Simulation summary

LAK on r²SCAN geometries run on crystalline InGaZnO4 (R3m) at a substitutional Nb doping level of 3.1×10²¹/cm³ (Ga-site fraction 25%), periodically doped crystal, Ga and Zn segregated by layer, neutral dopants in a Cs configuration, cell held at the pristine r2SCAN size and shape, no spin-orbit interaction (remark: not checked against measurements; another form is close in energy, and other methods may prefer it; dopant states pin the Fermi level, so the carrier count is an estimate) finished: mean energy of the third-lowest majority-spin Nb d level in the conduction band (above the valence band edge) = 4.31 eV, bottom of the third-lowest majority-spin Nb d level in the conduction band (above the valence band edge) = 3.91 eV, top of the third-lowest majority-spin Nb d level in the conduction band (above the valence band edge) = 4.90 eV, filling of the third-lowest majority-spin Nb d level in the conduction band = 0.0 %, share on Nb of the third-lowest majority-spin Nb d level in the conduction band = 63 %
r2SCAN run on β-Ga2O3 (space group C2/m) doped with 9.5×10²⁰ cm⁻³ Nb substituting for 2.5% of the Ga, neutral dopants periodically arranged on Cs sites with 6-fold oxygen coordination, undoped lattice constants from r2SCAN, SOC omitted (remark: not checked against measurements; dopant states pin the Fermi level, so the carrier count is an estimate) finished: mean energy of the third-lowest majority-spin Nb d level in the conduction band (above the valence band edge) = 4.14 eV, bottom of the third-lowest majority-spin Nb d level in the conduction band (above the valence band edge) = 4.14 eV, top of the third-lowest majority-spin Nb d level in the conduction band (above the valence band edge) = 4.15 eV, filling of the third-lowest majority-spin Nb d level in the conduction band = 0.0 %, share on Nb of the third-lowest majority-spin Nb d level in the conduction band = 78 %